Simulation summary

* MnPd₄ (space group #87), (001) surface, d_slab = 3.9 Å: DFT-PBEsol (remark: not the ground state) magnetic moment per atom 0.96 μB per atom
* YCoAl5 (space group P4/mmm), Zn substituting for Al (12-fold site), 1 in 20: DFT-r2SCAN unit-cell parameter a 4.177 Å, cell parameter along the c axis 6.826 Å, average distance from the dopant site to its 12 nearest neighbors 2.971 Å, change in average atomic volume -0.299 %
* MgLa₂Y (space group #12), (100) surface, d_slab = 13.1 Å: DFT-PBEsol density of states N(E) averaged over approximately EF ± 0.2 eV 1.239 states/eV per atom
* A-type Gd₂O₃: LDA+U maximum local spin moment 6.859 μB